Relaxed structures from a DFT study of the reaction N-H* + SiH2Me2 → N-SiHMe2* + H2 (first ligand exchange) on β-Si3N4(0001) with 6.0 NH2 and 6.0 NH per nm²

They can include metastable forms, forms that only their symmetry keeps from distorting, and reference structures, such as a clean host or a free molecule. Many lattices were held, and may come from another functional. Learned potentials proposed many of the starting structures, and made any amorphous part.

A slab (2 C, 53 H, 69 N and 46 Si atoms), relaxed in r2SCAN+rVV10 with the first 60 atoms held:
170
Lattice="13.1581 0 0 -6.5791 11.3953 0 0 0 27.5" pbc="T T F"
H 10.907 0.976 6
H 6.859 1.361 6
H 1.971 1.461 6
H 4.328 4.775 6
H 0.28 5.159 6
H 8.55 5.26 6
H -2.251 8.573 6
H 6.859 8.958 6
H 1.971 9.058 6
H 4.546 1.866 6.36
H -0.657 2.727 6.36
H 9.268 3.005 6.359
H -2.033 5.664 6.36
H 5.922 6.525 6.36
H 2.69 6.803 6.359
H 4.546 9.463 6.36
H -0.657 10.323 6.36
H -3.89 10.602 6.359
N 8.772 0 7.197
Si 10.487 0.212 7.197
Si 7.731 1.378 7.197
Si 1.52 2.207 7.197
N -0.203 2.392 7.197
N 4.609 2.426 7.197
N 8.752 2.779 7.197
N 2.193 3.798 7.197
Si 3.908 4.011 7.197
Si 1.152 5.177 7.197
Si 8.099 6.006 7.197
N -1.97 6.225 7.197
N 6.376 6.19 7.197
N 2.173 6.577 7.197
N -4.386 7.597 7.197
Si -2.672 7.809 7.197
Si 7.731 8.975 7.197
Si 1.52 9.804 7.197
N -0.203 9.989 7.197
N 4.609 10.023 7.197
N -4.406 10.375 7.197
N 4.386 0 8.649
N 10.985 1.02 8.649
N 1.97 1.372 8.649
N 6.782 1.406 8.649
Si 5.059 1.591 8.649
Si -1.152 2.42 8.649
Si 9.251 3.586 8.649
N -2.193 3.798 8.649
N 4.406 4.818 8.649
N 0.203 5.205 8.649
N 8.549 5.171 8.649
Si -1.52 5.39 8.649
Si 5.427 6.218 8.649
Si 2.672 7.384 8.649
N 4.386 7.597 8.649
N -2.173 8.617 8.649
N 1.97 8.969 8.649
N 6.782 9.003 8.649
Si 5.059 9.188 8.649
Si -1.152 10.017 8.649
Si -3.908 11.183 8.649
N 8.772 0 10.132
Si 10.493 0.2 10.101
Si 7.738 1.39 10.102
Si 1.506 2.207 10.102
N -0.219 2.391 10.094
N 4.617 2.413 10.095
N 8.76 2.792 10.094
N 2.193 3.798 10.132
Si 3.914 3.998 10.102
Si 1.159 5.188 10.101
Si 8.085 6.007 10.101
N -1.962 6.212 10.094
N 6.36 6.19 10.095
N 2.182 6.59 10.094
N -4.386 7.598 10.132
Si -2.665 7.797 10.102
Si 7.738 8.988 10.101
Si 1.506 9.805 10.101
N -0.219 9.99 10.094
N 4.618 10.01 10.095
N -4.399 10.39 10.095
N 4.386 0.001 11.647
N 10.992 1.002 11.555
N 1.951 1.375 11.557
N 6.794 1.419 11.556
Si 5.076 1.588 11.557
Si -1.163 2.408 11.556
Si 9.246 3.601 11.555
N -2.193 3.798 11.647
N 4.411 4.801 11.556
N 0.216 5.217 11.555
N 8.533 5.174 11.554
Si -1.504 5.384 11.555
Si 5.416 6.206 11.556
Si 2.667 7.4 11.555
N 4.386 7.597 11.65
N -2.167 8.6 11.555
N 1.952 8.972 11.553
N 6.794 9.018 11.555
Si 5.074 9.184 11.556
Si -1.164 10.006 11.555
Si -3.912 11.199 11.556
N -0.158 2.423 12.937
N 4.563 2.453 12.939
N 8.752 2.725 12.936
N -2.014 6.25 12.937
N 6.425 6.217 12.937
N 2.174 6.522 12.936
N -0.16 10.017 12.937
N 4.558 10.048 12.94
N -4.401 10.319 12.938
Si 10.474 0.23 13.017
Si 7.723 1.363 13.019
Si 1.536 2.209 13.019
Si 3.898 4.026 13.019
Si 1.145 5.16 13.017
Si 8.119 6.005 13.017
Si -2.677 7.822 13.017
Si 7.729 8.955 13.012
Si 1.534 9.806 13.014
N 8.771 -0.001 13.177
N 2.194 3.798 13.183
N -4.382 7.594 13.18
H 4.146 1.82 13.622
H 9.511 2.676 13.618
H -0.494 3.108 13.616
H -2.437 5.616 13.617
H 2.933 6.475 13.618
H 6.088 6.897 13.619
H 4.108 9.414 13.603
H -3.639 10.268 13.616
H -0.496 10.7 13.618
N 10.909 1.138 14.419
N 6.725 1.289 14.427
N 2.095 1.374 14.426
N 4.338 4.933 14.424
N 0.144 5.09 14.425
N 8.684 5.173 14.422
N -2.24 8.724 14.425
N 6.714 8.886 14.411
N 2.098 8.972 14.415
H 1.791 0.418 14.55
H 11.887 1.362 14.549
H 6.027 9.625 14.493
H 6.06 2.036 14.571
H 8.373 4.221 14.561
H 5.32 5.135 14.556
H -0.527 5.836 14.557
H 1.787 8.019 14.552
H -1.259 8.935 14.557
H 10.478 0.819 15.277
H 7.218 1.056 15.279
H 2.022 1.902 15.286
H 3.907 4.612 15.282
H 0.639 4.878 15.281
H 8.634 5.71 15.278
H -2.668 8.397 15.281
H 7.204 8.734 15.283
H 2.065 9.509 15.271
H 4.535 8.162 15.903
H 6.06 10.973 16.279
H 3.073 10.714 16.818
C 4.259 8.225 16.958
H 3.299 7.715 17.08
C 5.764 10.92 17.33
H 5.004 7.672 17.54
Si 4.157 9.991 17.549
H 12.255 0.55 17.702
H 6.571 10.433 17.885
H 3.772 10.017 18.987

A slab (2 C, 51 H, 69 N and 46 Si atoms), relaxed in r2SCAN+rVV10 with the first 60 atoms held:
168
Lattice="13.1581 0 0 -6.5791 11.3953 0 0 0 27.5" pbc="T T F"
H 10.907 0.976 6
H 6.859 1.361 6
H 1.971 1.461 6
H 4.328 4.775 6
H 0.28 5.159 6
H 8.55 5.26 6
H -2.251 8.573 6
H 6.859 8.958 6
H 1.971 9.058 6
H 4.546 1.866 6.36
H -0.657 2.727 6.36
H 9.269 3.005 6.359
H -2.033 5.664 6.36
H 5.922 6.525 6.36
H 2.689 6.803 6.359
H 4.546 9.463 6.36
H -0.657 10.323 6.36
H -3.89 10.602 6.359
N 8.772 0 7.197
Si 10.487 0.212 7.197
Si 7.731 1.379 7.197
Si 1.52 2.207 7.197
N -0.203 2.392 7.197
N 4.609 2.426 7.197
N 8.752 2.779 7.197
N 2.193 3.798 7.197
Si 3.908 4.011 7.197
Si 1.152 5.177 7.197
Si 8.099 6.006 7.197
N -1.97 6.225 7.197
N 6.376 6.191 7.197
N 2.173 6.577 7.197
N -4.386 7.597 7.197
Si -2.672 7.809 7.197
Si 7.731 8.975 7.197
Si 1.52 9.804 7.197
N -0.203 9.989 7.197
N 4.609 10.023 7.197
N -4.406 10.375 7.197
N 4.386 0 8.649
N 10.985 1.02 8.649
N 1.97 1.372 8.649
N 6.783 1.406 8.649
Si 5.059 1.591 8.649
Si -1.152 2.42 8.649
Si 9.251 3.586 8.649
N -2.193 3.799 8.649
N 4.406 4.818 8.649
N 0.203 5.205 8.649
N 8.549 5.171 8.649
Si -1.52 5.389 8.649
Si 5.427 6.218 8.649
Si 2.672 7.384 8.649
N 4.386 7.597 8.649
N -2.173 8.617 8.649
N 1.97 8.969 8.649
N 6.782 9.003 8.649
Si 5.059 9.188 8.649
Si -1.152 10.017 8.649
Si -3.908 11.183 8.649
Si 10.493 0.2 10.102
Si 7.739 1.39 10.102
Si 1.506 2.208 10.101
N -0.219 2.392 10.094
N 4.617 2.413 10.094
N 8.761 2.791 10.094
N 2.193 3.798 10.132
Si 3.914 3.998 10.101
Si 1.159 5.189 10.101
Si 8.086 6.007 10.101
N -1.961 6.212 10.094
N 6.361 6.19 10.094
N 2.182 6.589 10.092
N -4.385 7.597 10.133
Si -2.664 7.798 10.102
Si 7.738 8.987 10.102
Si 1.505 9.803 10.102
N -0.219 9.989 10.093
N 4.617 10.01 10.094
N -4.4 10.389 10.094
N 2.193 11.394 10.132
N 4.384 0.001 11.643
N 10.993 1.001 11.555
N 1.951 1.375 11.555
N 6.795 1.422 11.556
Si 5.076 1.586 11.555
Si -1.163 2.408 11.555
Si 9.247 3.602 11.556
N -2.192 3.799 11.646
N 4.415 4.798 11.556
N 0.217 5.223 11.556
N 8.532 5.175 11.555
Si -1.505 5.386 11.556
Si 5.419 6.205 11.555
Si 2.671 7.399 11.551
N 4.388 7.596 11.646
N -2.166 8.6 11.555
N 1.946 8.968 11.558
N 6.795 9.018 11.556
Si 5.076 9.184 11.555
Si -1.165 10.008 11.554
Si -3.913 11.198 11.555
N -0.156 2.425 12.935
N 4.566 2.447 12.941
N 8.756 2.727 12.938
N 6.424 6.221 12.937
N -2.018 6.251 12.937
N 2.2 6.506 12.935
N -0.16 10.033 12.933
N 4.557 10.049 12.936
N -4.403 10.322 12.938
Si 10.476 0.231 13.02
Si 7.724 1.366 13.019
Si 1.537 2.207 13.018
Si 3.902 4.018 13.017
Si 1.147 5.155 13.016
Si 8.118 6.008 13.019
Si -2.681 7.825 13.018
Si 7.724 8.96 13.018
Si 1.532 9.815 13.019
N 8.772 0.003 13.176
N 2.197 3.795 13.181
N -4.386 7.598 13.182
H 4.143 1.814 13.621
H 9.516 2.673 13.618
H -0.497 3.102 13.619
H -2.44 5.618 13.618
H 2.992 6.395 13.574
H 6.087 6.906 13.616
H 4.153 9.413 13.623
H -3.641 10.271 13.616
H -0.5 10.713 13.614
H 1.886 7.923 14.228
N 10.917 1.137 14.42
N 6.732 1.293 14.434
N 2.099 1.373 14.423
N 4.338 4.934 14.418
N 0.147 5.099 14.422
N 8.681 5.176 14.424
N -2.237 8.73 14.42
N 2.018 8.924 14.406
N 6.717 8.893 14.425
H 1.792 0.418 14.549
H 11.898 1.349 14.543
H 5.318 5.147 14.547
H -0.526 5.844 14.547
H -1.257 8.945 14.546
H 6.065 2.041 14.569
H 8.378 4.22 14.553
H 6.061 9.653 14.553
H 10.5 0.79 15.275
H 7.251 1.101 15.282
H 2.029 1.902 15.283
H 3.91 4.617 15.278
H 0.637 4.89 15.281
H 8.612 5.707 15.282
H -2.66 8.414 15.283
H 7.218 8.694 15.281
Si 2.085 9.337 16.069
H 2.836 10.618 16.225
H -0.177 10.349 16.312
H 4.003 7.841 16.53
H 2.468 7.021 16.828
H -0.174 8.656 16.821
C 0.401 9.588 16.847
C 3.001 7.971 16.952
H 0.482 9.901 17.893
H 3.099 8.161 18.025

A slab (2 C, 51 H, 69 N and 46 Si atoms), relaxed in r2SCAN+rVV10 with the first 60 atoms held:
168
Lattice="13.1581 0 0 -6.5791 11.3953 0 0 0 27.5" pbc="T T F"
H 10.907 0.976 6
H 6.859 1.361 6
H 1.971 1.461 6
H 4.328 4.775 6
H 0.28 5.159 6
H 8.55 5.26 6
H -2.251 8.573 6
H 6.859 8.958 6
H 1.971 9.058 6
H 4.546 1.866 6.36
H -0.657 2.727 6.36
H 9.269 3.005 6.359
H -2.033 5.664 6.36
H 5.922 6.525 6.36
H 2.689 6.803 6.359
H 4.546 9.463 6.36
H -0.657 10.323 6.36
H -3.89 10.602 6.359
N 8.772 0 7.197
Si 10.487 0.212 7.197
Si 7.731 1.379 7.197
Si 1.52 2.207 7.197
N -0.203 2.392 7.197
N 4.609 2.426 7.197
N 8.752 2.779 7.197
N 2.193 3.798 7.197
Si 3.908 4.011 7.197
Si 1.152 5.177 7.197
Si 8.099 6.006 7.197
N -1.97 6.225 7.197
N 6.376 6.191 7.197
N 2.173 6.577 7.197
N -4.386 7.597 7.197
Si -2.672 7.809 7.197
Si 7.731 8.975 7.197
Si 1.52 9.804 7.197
N -0.203 9.989 7.197
N 4.609 10.023 7.197
N -4.406 10.375 7.197
N 4.386 0 8.649
N 10.985 1.02 8.649
N 1.97 1.372 8.649
N 6.783 1.406 8.649
Si 5.059 1.591 8.649
Si -1.152 2.42 8.649
Si 9.251 3.586 8.649
N -2.193 3.799 8.649
N 4.406 4.818 8.649
N 0.203 5.205 8.649
N 8.549 5.171 8.649
Si -1.52 5.389 8.649
Si 5.427 6.218 8.649
Si 2.672 7.384 8.649
N 4.386 7.597 8.649
N -2.173 8.617 8.649
N 1.97 8.969 8.649
N 6.782 9.003 8.649
Si 5.059 9.188 8.649
Si -1.152 10.017 8.649
Si -3.908 11.183 8.649
Si 10.492 0.2 10.101
Si 7.739 1.389 10.101
Si 1.505 2.208 10.102
N -0.219 2.392 10.095
N 4.617 2.414 10.094
N 8.761 2.791 10.094
N 2.193 3.799 10.132
Si 3.914 3.998 10.101
Si 1.159 5.189 10.101
Si 8.086 6.006 10.101
N -1.961 6.211 10.094
N 6.361 6.19 10.094
N 2.182 6.59 10.094
N -4.385 7.597 10.131
Si -2.664 7.797 10.101
Si 7.739 8.987 10.1
Si 1.505 9.802 10.104
N -0.219 9.989 10.093
N 4.617 10.009 10.094
N -4.399 10.39 10.093
N 2.193 11.393 10.13
N 4.384 0.003 11.641
N 10.992 1 11.556
N 1.95 1.376 11.556
N 6.795 1.423 11.553
Si 5.077 1.588 11.554
Si -1.163 2.406 11.557
Si 9.246 3.601 11.556
N -2.193 3.797 11.647
N 4.412 4.8 11.556
N 0.216 5.221 11.556
N 8.531 5.174 11.555
Si -1.505 5.384 11.556
Si 5.418 6.206 11.555
Si 2.669 7.4 11.553
N 4.388 7.597 11.648
N -2.167 8.6 11.555
N 1.944 8.969 11.563
N 6.796 9.018 11.555
Si 5.077 9.184 11.554
Si -1.166 10.009 11.552
Si -3.912 11.2 11.554
N -0.158 2.418 12.939
N 4.566 2.45 12.939
N 8.751 2.727 12.938
N -2.017 6.249 12.937
N 6.423 6.221 12.937
N 2.195 6.509 12.939
N -0.164 10.032 12.932
N 4.559 10.048 12.936
N -4.399 10.321 12.936
Si 10.472 0.228 13.019
Si 7.72 1.365 13.019
Si 1.536 2.206 13.019
Si 3.9 4.019 13.015
Si 1.145 5.155 13.017
Si 8.118 6.007 13.018
Si -2.679 7.823 13.017
Si 7.729 8.96 13.015
Si 1.527 9.816 13.024
N 8.77 0.003 13.167
N 2.195 3.795 13.181
N -4.384 7.596 13.181
H 4.15 1.815 13.622
H 9.508 2.679 13.621
H -0.502 3.091 13.626
H -2.439 5.616 13.618
H 2.986 6.4 13.58
H 6.088 6.906 13.616
H 4.163 9.41 13.624
H -3.638 10.272 13.616
H -0.506 10.711 13.614
H 1.865 7.937 14.26
N 10.904 1.121 14.431
N 6.728 1.282 14.428
N 2.101 1.373 14.424
N 4.336 4.933 14.42
N 0.145 5.098 14.424
N 8.68 5.175 14.424
N -2.23 8.724 14.422
N 1.997 8.939 14.427
N 6.721 8.899 14.419
H 5.318 5.143 14.542
H -0.525 5.845 14.55
H -1.245 8.926 14.535
H 6.072 9.666 14.539
H 1.796 0.418 14.551
H 11.882 1.326 14.585
H 6.069 2.029 14.594
H 8.373 4.221 14.557
H 10.44 0.816 15.277
H 7.219 1.011 15.271
H 2.03 1.903 15.283
H 3.922 4.591 15.278
H 0.64 4.892 15.282
H 8.619 5.709 15.281
H -2.635 8.38 15.284
H 7.214 8.696 15.279
Si 2.133 9.375 16.081
H 2.132 10.865 16.18
H 4.597 9.202 16.317
H 3.823 7.654 16.63
C 3.735 8.733 16.799
H -0.244 9.166 16.776
H 0.609 7.63 16.955
C 0.701 8.713 17.088
H 3.805 8.916 17.876
H 0.831 8.908 18.157

A slab (2 C, 51 H, 69 N and 46 Si atoms), relaxed in r2SCAN+rVV10 with the first 60 atoms held:
168
Lattice="13.1581 0 0 -6.5791 11.3953 0 0 0 27.5" pbc="T T F"
H 10.907 0.976 6
H 6.859 1.361 6
H 1.971 1.461 6
H 4.328 4.775 6
H 0.28 5.159 6
H 8.55 5.26 6
H -2.251 8.573 6
H 6.859 8.958 6
H 1.971 9.058 6
H 4.546 1.866 6.36
H -0.657 2.727 6.36
H 9.269 3.005 6.359
H -2.033 5.664 6.36
H 5.922 6.525 6.36
H 2.689 6.803 6.359
H 4.546 9.463 6.36
H -0.657 10.323 6.36
H -3.89 10.602 6.359
N 8.772 0 7.197
Si 10.487 0.212 7.197
Si 7.731 1.379 7.197
Si 1.52 2.207 7.197
N -0.203 2.392 7.197
N 4.609 2.426 7.197
N 8.752 2.779 7.197
N 2.193 3.798 7.197
Si 3.908 4.011 7.197
Si 1.152 5.177 7.197
Si 8.099 6.006 7.197
N -1.97 6.225 7.197
N 6.376 6.191 7.197
N 2.173 6.577 7.197
N -4.386 7.597 7.197
Si -2.672 7.809 7.197
Si 7.731 8.975 7.197
Si 1.52 9.804 7.197
N -0.203 9.989 7.197
N 4.609 10.023 7.197
N -4.406 10.375 7.197
N 4.386 0 8.649
N 10.985 1.02 8.649
N 1.97 1.372 8.649
N 6.783 1.406 8.649
Si 5.059 1.591 8.649
Si -1.152 2.42 8.649
Si 9.251 3.586 8.649
N -2.193 3.799 8.649
N 4.406 4.818 8.649
N 0.203 5.205 8.649
N 8.549 5.171 8.649
Si -1.52 5.389 8.649
Si 5.427 6.218 8.649
Si 2.672 7.384 8.649
N 4.386 7.597 8.649
N -2.173 8.617 8.649
N 1.97 8.969 8.649
N 6.782 9.003 8.649
Si 5.059 9.188 8.649
Si -1.152 10.017 8.649
Si -3.908 11.183 8.649
Si 10.492 0.201 10.102
Si 7.738 1.39 10.102
Si 1.505 2.207 10.101
N -0.22 2.391 10.094
N 4.618 2.413 10.094
N 8.76 2.791 10.094
N 2.193 3.799 10.132
Si 3.914 3.998 10.101
Si 1.159 5.189 10.101
Si 8.086 6.006 10.102
N -1.962 6.212 10.094
N 6.361 6.19 10.094
N 2.181 6.591 10.093
N -4.385 7.596 10.131
Si -2.664 7.797 10.101
Si 7.739 8.986 10.101
Si 1.505 9.802 10.104
N -0.219 9.989 10.093
N 4.617 10.011 10.093
N -4.399 10.389 10.093
N 2.193 11.393 10.135
N 4.384 0.001 11.643
N 10.988 1.002 11.557
N 1.949 1.374 11.555
N 6.796 1.42 11.556
Si 5.077 1.585 11.554
Si -1.165 2.408 11.556
Si 9.245 3.599 11.557
N -2.194 3.799 11.647
N 4.413 4.801 11.555
N 0.214 5.22 11.555
N 8.53 5.173 11.556
Si -1.506 5.386 11.556
Si 5.418 6.206 11.555
Si 2.67 7.402 11.552
N 4.388 7.597 11.648
N -2.168 8.6 11.554
N 1.946 8.97 11.562
N 6.796 9.016 11.554
Si 5.077 9.184 11.551
Si -1.164 10.007 11.553
Si -3.913 11.198 11.554
N -0.158 2.425 12.936
N 4.557 2.448 12.934
N 8.755 2.72 12.938
N 6.422 6.219 12.938
N -2.018 6.252 12.937
N 2.195 6.503 12.933
N -0.16 10.029 12.932
N 4.563 10.053 12.929
N -4.405 10.322 12.937
Si 10.477 0.231 13.023
Si 7.72 1.362 13.024
Si 1.535 2.205 13.018
Si 3.897 4.02 13.013
Si 1.144 5.152 13.015
Si 8.118 6.007 13.018
Si -2.682 7.826 13.017
Si 7.724 8.961 13.018
Si 1.53 9.811 13.03
N 8.773 -0.001 13.201
N 2.193 3.793 13.18
N -4.387 7.597 13.181
H 4.136 1.814 13.614
H 9.512 2.673 13.622
H -0.496 3.104 13.62
H -2.438 5.619 13.619
H 2.981 6.402 13.58
H 6.087 6.907 13.614
H 4.216 9.415 13.64
H -3.645 10.275 13.617
H -0.506 10.702 13.617
H 1.811 7.911 14.238
N 10.927 1.134 14.425
N 6.702 1.301 14.413
N 2.097 1.373 14.424
N 4.337 4.928 14.421
N 0.146 5.099 14.423
N 8.68 5.174 14.423
N -2.24 8.731 14.421
N 1.973 8.905 14.42
N 6.721 8.888 14.424
H 11.91 1.345 14.53
H 6.032 2.047 14.539
H 5.32 5.137 14.538
H -0.524 5.847 14.543
H 1.788 0.419 14.554
H 8.375 4.218 14.554
H -1.258 8.928 14.56
H 6.073 9.646 14.591
H 10.54 0.768 15.286
H 7.151 1.041 15.279
H 2.023 1.906 15.282
H 3.93 4.575 15.278
H 0.648 4.913 15.282
H 8.621 5.705 15.281
H -2.683 8.418 15.276
H 7.206 8.631 15.273
Si 2.554 9.229 15.996
H 3.975 9.708 15.969
H 3.079 6.852 16.387
H 8.45 0.16 16.55
H 0.517 10.432 16.775
C 2.511 7.614 16.932
C 1.597 10.556 16.903
H 1.483 7.254 17.041
H 2.944 7.709 17.932
H 1.819 10.525 17.975

A slab (2 C, 51 H, 69 N and 46 Si atoms), relaxed in r2SCAN+rVV10 with the first 60 atoms held:
168
Lattice="13.1581 0 0 -6.5791 11.3953 0 0 0 27.5" pbc="T T F"
H 10.907 0.976 6
H 6.859 1.361 6
H 1.971 1.461 6
H 4.328 4.775 6
H 0.28 5.159 6
H 8.55 5.26 6
H -2.251 8.573 6
H 6.859 8.958 6
H 1.971 9.058 6
H 4.546 1.866 6.36
H -0.657 2.727 6.36
H 9.268 3.005 6.359
H -2.033 5.664 6.36
H 5.922 6.525 6.36
H 2.69 6.803 6.359
H 4.546 9.463 6.36
H -0.657 10.323 6.36
H -3.89 10.602 6.359
N 8.772 0 7.197
Si 10.487 0.212 7.197
Si 7.731 1.378 7.197
Si 1.52 2.207 7.197
N -0.203 2.392 7.197
N 4.609 2.426 7.197
N 8.752 2.779 7.197
N 2.193 3.798 7.197
Si 3.908 4.011 7.197
Si 1.152 5.177 7.197
Si 8.099 6.006 7.197
N -1.97 6.225 7.197
N 6.376 6.19 7.197
N 2.173 6.577 7.197
N -4.386 7.597 7.197
Si -2.672 7.809 7.197
Si 7.731 8.975 7.197
Si 1.52 9.804 7.197
N -0.203 9.989 7.197
N 4.609 10.023 7.197
N -4.406 10.375 7.197
N 4.386 0 8.649
N 10.985 1.02 8.649
N 1.97 1.372 8.649
N 6.782 1.406 8.649
Si 5.059 1.591 8.649
Si -1.152 2.42 8.649
Si 9.251 3.586 8.649
N -2.193 3.798 8.649
N 4.406 4.818 8.649
N 0.203 5.205 8.649
N 8.549 5.171 8.649
Si -1.52 5.39 8.649
Si 5.427 6.218 8.649
Si 2.672 7.384 8.649
N 4.386 7.597 8.649
N -2.173 8.617 8.649
N 1.97 8.969 8.649
N 6.782 9.003 8.649
Si 5.059 9.188 8.649
Si -1.152 10.017 8.649
Si -3.908 11.183 8.649
Si 10.493 0.2 10.102
Si 7.738 1.39 10.102
Si 1.505 2.208 10.102
N -0.219 2.392 10.094
N 4.617 2.413 10.095
N 8.76 2.792 10.094
N 2.193 3.799 10.132
Si 3.914 3.998 10.101
Si 1.159 5.189 10.101
Si 8.086 6.007 10.102
N -1.961 6.212 10.095
N 6.361 6.19 10.094
N 2.183 6.589 10.093
N -4.386 7.597 10.133
Si -2.665 7.798 10.102
Si 7.738 8.987 10.102
Si 1.505 9.803 10.103
N -0.219 9.989 10.094
N 4.617 10.01 10.095
N -4.4 10.39 10.094
N 2.193 11.394 10.132
N 4.383 0.001 11.644
N 10.992 1.001 11.555
N 1.951 1.376 11.556
N 6.795 1.422 11.556
Si 5.076 1.586 11.556
Si -1.163 2.408 11.556
Si 9.247 3.602 11.556
N -2.192 3.799 11.647
N 4.414 4.799 11.556
N 0.217 5.223 11.557
N 8.531 5.175 11.555
Si -1.505 5.386 11.557
Si 5.419 6.205 11.555
Si 2.671 7.4 11.552
N 4.388 7.597 11.647
N -2.167 8.6 11.556
N 1.946 8.968 11.56
N 6.795 9.018 11.556
Si 5.075 9.185 11.555
Si -1.165 10.008 11.554
Si -3.913 11.199 11.555
N -0.156 2.424 12.936
N 4.566 2.448 12.94
N 8.754 2.727 12.938
N 6.423 6.22 12.937
N -2.018 6.252 12.937
N 2.199 6.507 12.936
N -0.161 10.031 12.934
N 4.558 10.049 12.936
N -4.404 10.322 12.938
Si 10.476 0.231 13.02
Si 7.724 1.366 13.019
Si 1.537 2.207 13.019
Si 3.902 4.018 13.017
Si 1.147 5.156 13.016
Si 8.118 6.008 13.019
Si -2.682 7.825 13.018
Si 7.724 8.96 13.018
Si 1.532 9.815 13.021
N 8.772 0.003 13.175
N 2.197 3.795 13.181
N -4.387 7.598 13.181
H 4.145 1.814 13.621
H 9.514 2.674 13.619
H -0.498 3.1 13.62
H -2.439 5.619 13.62
H 2.992 6.397 13.576
H 6.086 6.904 13.616
H 4.157 9.414 13.624
H -3.643 10.272 13.617
H -0.501 10.71 13.616
H 1.885 7.927 14.242
N 10.916 1.136 14.421
N 6.733 1.291 14.434
N 2.1 1.375 14.424
N 4.339 4.932 14.419
N 0.148 5.101 14.423
N 8.679 5.177 14.425
N -2.239 8.729 14.421
N 2.017 8.928 14.414
N 6.718 8.893 14.426
H 11.897 1.344 14.549
H 5.319 5.143 14.549
H 1.792 0.42 14.554
H 6.067 2.039 14.575
H 8.375 4.221 14.557
H -0.522 5.847 14.55
H -1.258 8.939 14.551
H 6.067 9.655 14.561
H 10.492 0.793 15.274
H 7.249 1.088 15.282
H 2.036 1.906 15.282
H 3.91 4.614 15.278
H 0.639 4.889 15.282
H 8.614 5.71 15.282
H -2.665 8.413 15.282
H 7.221 8.686 15.28
Si 2.076 9.356 16.074
H 2.769 10.671 16.212
H -0.223 10.282 16.339
H 4.054 7.944 16.552
H -0.153 8.584 16.83
H 2.554 7.074 16.885
C 0.387 9.538 16.863
C 3.051 8.046 16.979
H 0.463 9.842 17.912
H 3.149 8.268 18.046
